Simulation summary

With PBEsol, we obtain for a neutral Sc vacancy (V_Sc) in orthorhombic perovskite lanthanum scandate (40-atom host supercell) a mean radial shift ⟨Δr⟩ of the defect's first neighbours (negative if inward) of 0.109 Å and a maximum displacement of a host atom from its unrelaxed position of 0.222 Å.
Calculations on a neutral Pt-on-Ge antisite in Pt6Ge2Si [P31m] (27-atom cell) with vdW-DF-cx yield a N(E) within ~0.4 eV of E_F of 0.393 states/eV per atom.
Calculations on a neutral P vacancy (V_P) in ordered InP0.5Sb0.5 [P3m1, trigonal] (36-atom supercell, elemental reference states) with PET-OMat-S (machine-learned potential) yield a defect formation enthalpy ΔH_f of 1.7 eV.
Calculations on InGaAl4B2P8 [Pm] with PBE+D3(BJ) yield an effective mass of electrons of 0.36 m_0.
With BLYP, we obtain for the (11-20) LiNiOS surface [P3m1, trigonal] (thickness t = 4.5 Å) a surface energy σ of 0.6 J/m².
Calculations on ruthenium nickel silicide (RuNi3Si8) [Cmmm, orthorhombic] with PBE yield a N(E) within ~0.4 eV of E_F of 0.252 states/eV per atom.
Calculations on a Sc substitutional on Mo (Sc_Mo) in TaMoSe3Te [P3m1, trigonal] (sublattice concentration 1/4) with r²SCAN (remark: doubtful) yield a N(E) within ~0.4 eV of E_F of 0.648 states/eV per atom.
With MEAM (force field), we obtain for a (110) slab of platinum (Pt) (thickness t = 12.6 Å) a surface energy σ of 2.2 J/m². Experiment gives Pt (Fm-3m) a mean surface energy of 2.28 J/m² (polycrystal).
Calculations on the (100) intermetallic Li2Sn5 surface [P4/mbm, tetragonal] (thickness t = 15.3 Å) with PBEsol yield an electron work function of 3.8 eV.
Calculations on OsFe2NiB4 [Pm] with PBE yield a net magnetic moment μ of 0.3 Bohr magnetons per atom.
With PBE+D3(BJ), we obtain for a Hg substitutional on Ga (Hg_Ga) in In3GaSe3S [P3m1, trigonal] (sublattice concentration 1/4) (remark: doubtful: the moment doesn't fit the electron count, so bands are partly filled on this k-mesh) a net μ_spin per cell of 0.556 μ_B and a largest local magnetic moment (spin contribution) of 0.033 μ_B.
Calculations on cobalt aluminide (CoAl) [R-3m, rhombohedral] with PBEsol yield a N(E) within ~0.4 eV of E_F of 0.912 states/eV per atom, a spin polarization around the Fermi energy of -27.44 % and a largest local magnetic moment (spin contribution) of 0.614 μ_B.
With PBE, we obtain for a neutral Si vacancy (V_Si) (site 2 of 2) in HfZrSi2O8 [I-4, tetragonal] (60-atom supercell, elemental reference states) a defect formation enthalpy ΔH_f of 13.6 eV.
With r2SCAN+rVV10, we obtain for a sheet of TlI [Cmcm] (3 layers) a cleavage energy E_cl of 0.4 J/m².
With rev-vdW-DF2, we obtain for an atomically thin sheet of VCrO2Cl2 [Pmm2, orthorhombic] (1-layer-thick film) a mean nearest-neighbor separation of 2.091 Å, a separation of the outermost nuclei along the surface normal of 5.143 Å, a lattice parameter a of 3.235 Å and a b lattice parameter of 3.812 Å.
With PBEsol, we obtain for FeCo8Se3S5 [I4mm, tetragonal] a computed energy band gap of 0.0 eV.
With PBE, we obtain for the (11-20) SnGe2Se2Te surface [P3m1, trigonal] (thickness t = 6.2 Å) a mean nearest-neighbor separation of 2.609 Å, a vertical distance between the film's topmost and bottommost nuclei of 4.258 Å and a minimum distance between any two atoms of 2.358 Å.
Calculations on indium aluminum magnesium oxide (InAlMgO4) [Cm, monoclinic] with PBE yield a V/N of 12 Å³/atom.
With rSCAN, we obtain for N substituting for O in SrCu2O2 [I41/amd] (25% N) a net μ_spin per cell of 1 μ_B and a largest local magnetic moment (spin contribution) of 0.173 μ_B.
Calculations on the (11-20) surface of TlBiS2 [R-3m] (4.1 Å film) with rSCAN yield an electron affinity χ of 3.1 eV.
Calculations on a (11-20) slab of cobalt(II) telluride (CoTe) [P63/mmc, hexagonal] (thickness t = 3.9 Å) with PET-OMat-S (machine-learned potential) yield a surface energy σ of 0.2 J/m².
With PET-MAD-S 1.6 (machine-learned potential), we obtain for Ca2Si3B [R32, rhombohedral] a c44 of 36.05 GPa and a max. Γ phonon freq. (computed cell) of 627.1 1/cm.
Calculations on palladium nickel silicide (PdNiSi2) [Pmn21, orthorhombic] with SevenNet-0 (machine-learned potential) (remark: doubtful: it relaxed to a cell whose proportions differ from the given one's by over 8%; without LO-TO splitting) yield a highest optical phonon frequency at Γ of 372 1/cm.
Calculations on the (11-20) ordered Cd0.2Zn0.8Se surface [R3m, rhombohedral] (thickness t = 8.2 Å) with PBE yield a surface energy σ of 0.3 J/m².
With PBEsol, we obtain for a C substitutional on N (C_N) (site 6 of 6) in yttrium aluminum nitride (YAlN2) [P3m1, trigonal] (C doping level: 5.56%) a net μ_spin per cell of 1 μ_B and a largest local magnetic moment (spin contribution) of 0.292 μ_B.
With SCAN, we obtain for a neutral vacancy (V_Ge) (site 1 of 2) in R8 germanium [R-3, rhombohedral] (32-atom host supercell) a N(E) within ~0.4 eV of E_F of 0.229 states/eV per atom.
With PBEsol, we obtain for the (11-20) Cd2Zn2S3Te surface [P3m1, trigonal] (thickness t = 10.1 Å) a mean nearest-neighbor separation of 2.393 Å, a vertical distance between the film's topmost and bottommost nuclei of 9.484 Å and a minimum distance between any two atoms of 2.239 Å.
Calculations on the (111) L12 PdCu3 surface [Pm-3m, cubic] (thickness t = 6.4 Å) with PW91 (remark: doubtful: it includes the strain energy of another functional's geometry) yield a surface energy σ of 1.5 J/m².
Calculations on tungsten molybdenum sulfide (WMo2S6) [Cm, monoclinic] with LDA yield a hole effective mass m_h* harmonically averaged over directions of 0.755 m_0.
Calculations on an atomically thin sheet of Al7GaTe2Se2S4 with r²SCAN yield an electron affinity χ of 3.8 eV.
Calculations on a neutral Si vacancy (V_Si) (site 3 of 5) in SnSi5C6 [P3m1, trigonal] (36-atom supercell, elemental reference states) with PBE yield a defect formation enthalpy ΔH_f of 7.2 eV.
Calculations on GeTe [Ibam] with HSE06 (remark: doubtful: the step to a band edge, which was taken from another method's bands, may not hold here) yield a computed energy band gap of 0.5 eV. Experimentally, GeTe (R3m) has an optical gap of 0.8 eV (crystalline, approximate absorption edge, probably Burstein-shifted above the true gap).